Simulation summary

Compound; Space group; Case; Theory; Solution energy of Os on the Zr site [eV]; Heat of solution of osmium on the zirconium sublattice at the solubility limit [eV]; Os_Zr defect relaxation volume ΔV_rel [Å3]
monoclinic Hf5ZrN6; C2/m; isolated Os impurity; DFT-r2SCAN; 3.73; 3.73; -3.7